## ordered Ga0.875Al0.125As [F-43m], gallium-site copper (CuGa), chemically ordered alloy, 4a site, 4 As neighbors, mean bond length 2.46 Å
DD-RSH-CAM results
remark: may be too deep; this method missed its lab check on levels
ZPL for capture of a valence-band hole (initial charge state -2): 0.96 eV
lattice relaxation energy for hole capture by the -2 charge state: 0.17 eV
⟨ħω⟩ (h⁺ capture, initial q = -2): 23 meV
Huang–Rhys factor S (lower bound, hole capture, q = -2): 7.6
classical energy barrier for hole capture by multiphonon emission at charge -2: 0.90 eV
photoluminescence peak energy for radiative recombination of a valence-band hole with the defect in charge state -2: 0.79 eV

## the reaction NH2* → NH* + H* on Si-terminated tetragonal MoSi2(112) precovered with 16.9 Si per nm², 1.24 nm² cell
RPBE//rev-vdW-DF2 results
remark: the surface itself rearranges; the layer rearranges into a lower form than its reference; the layer has a lower arrangement that the search missed; counts from the reactant's rearranged layer
E_a from the adsorbed reactant: 1.26 eV